InGaZnO4 (amorphous), O atom (bonded to 3 In and 1 Ga; 2.42 Å from the defect) at interstitial H (charge -1; as H on metal; nearest metals In at 1.7 Å, Ga at 2.4 Å, In at 2.6 Å, In at 3.1 Å and In at 3.2 Å) by HSE06 on r2SCAN geometries (remark: such values missed their lab check; a learned potential made the glass; usually not the lowest form at this charge; the sign means little, as η is near 1) → electric quadrupole coupling constant C_Q of the O-17 nucleus 3.14 MHz
(101) surface of α-cristobalite SiO2 with 4.9 Q³ silanols/nm², band of the bend of OH bonded to Si (the higher in wavenumber of 2 such; one mode per cell) at the reacting site after the step Hf-O-H* + SiCl4 → Hf-O-SiCl3* + HCl (earlier: HfCl4 binds at O-H and loses Cl as HCl, then H2O replaces the grafted group's Cl with OH, releasing HCl (three times)), 1.6 nm² cell by rev-vdW-DF2 (remark: such values missed their lab check in r2SCAN+rVV10; the product may have lower forms) → harmonic normal-mode frequency 1014 cm⁻¹